First-principles data

alpha-quartz SiO$_2$ in #154, defect pair of an oxygen vacancy defect and a silicon vacancy defect, charge -1, spin 1/2, about C1 symmetry, nucleus: O with 2 Si at 1.60 to 1.65 Å, 5.05 Å from the atom with the most spin; HSE; Fermi contact hyperfine coupling a$_{iso}$ of ¹⁷O: -12.7 MHz; b(¹⁷O) in A∥ = a + 2b: -3.48 MHz; ¹⁷O quadrupole coupling constant: -5.99 MHz; nuclear quadrupole coupling asymmetry η: 0.05; Voronoi atomic spin population ρ: 0.018 electrons; s-projected spin magnetization within the atom's PAW sphere: 0.002 electrons
monoclinic HfO2 in P21/c, Cr on Hf's site, charge 0, spin 1, about C1 symmetry, nucleus: O with 1 Cr at 1.89 Å and 2 Hf at 2.06 Å, 1.89 Å from the atom with the most spin; r2SCAN on HSE06 geometries (remark: in a test radical the isotropic part was over 25% off the all-electron value); Fermi contact hyperfine coupling a$_{iso}$ of ¹⁷O: -1.36 MHz; b(¹⁷O) in A∥ = a + 2b: 2.77 MHz